Q: What does HSE06 with spin-orbit coupling give for CuInZrSe2S in #63?
A: The proportion of Rashba-type spin texture at the CB edge calculated with HSE06 is 0.00 %, the ΔE_valley (VBM, HSE06) is 0.000 meV and the difference between the minimum direct gap and the fundamental gap (HSE06+SOC) is 0.00 eV.